compound, symmetry, system, method, remark, result
BiSbIn2O6, No. 146, -, BEEF-vdW, -, longitudinal speed of sound in a polycrystal 3.401 km/s; transverse speed of sound in a polycrystal 1.880 km/s; elastic Debye temperature 249.5 K
InAl3N2As2, No. 156, external pressure of 10 GPa, DFT-r2SCAN, -, lowest optical phonon at the zone centre (negative if imaginary) 47.39 cm⁻¹
ordered In0.6Ga0.4P, No. 44, -, PET-MAD-S 1.6 (machine-learned potential), -, elastic Debye temperature 334.7 K
Be2Al2Si2P5N, No. 1, uniaxially strained by -3.6% along [100], DFT-PBEsol, -, volume 15.5 Å³/atom
Ce6IrO12, R-3, -, DFT-PBEsol, -, density 7.497 g/cm³; mean distance to the nearest neighbour 2.185 Å; lattice constant a 10.02 Å; lattice constant c 9.369 Å; mean distance from the Ce site to its 7 nearest neighbours 2.357 Å
Hf2Al, No. 140, constrained to the Hf2Si lattice, DFT-r2SCAN, -, density of states within about 0.2 eV of the Fermi level 0.866 states/eV per atom
MgCd2Zn3Se6, P3m1, -, DFT-r2SCAN, -, electron effective mass 0.13 m_e
YZrSb, I4/mmm, -, WC, -, density of states within about 0.4 eV of the Fermi level 0.888 states/eV per atom
ordered Al0.2Ga0.8N, No. 87, -, OFR2, doubtful, electron effective mass 0.26 m_e
ThNF, No. 166, -, SevenNet-0 (machine-learned potential), -, lowest optical phonon at the zone centre (negative if imaginary) 80.56 cm⁻¹
NaGaSnS4, I-4, -, PET-OMAD-S (machine-learned potential), -, volume 25.7 Å³/atom
MgZn7Si4, P-43m, -, DFT-r2SCAN, doubtful, density of states within about 0.4 eV of the Fermi level 0.204 states/eV per atom
RbNbO3, No. 160, -, mBJ, -, calculated band gap 3.33 eV
Rb2SnH6, No. 164, -, DFT-PBEsol, -, electron effective mass 0.37 m_e
Rb2SnF2Cl4, C2/m, -, DFT-r2SCAN, -, lowest optical phonon at the zone centre (negative if imaginary) -41.27 cm⁻¹
Zr3V2Zn, No. 123, constrained to the Zr3Ti2Zn lattice, PET-OMAD-S (machine-learned potential), -, lowest optical phonon at the zone centre (negative if imaginary) 64.49 cm⁻¹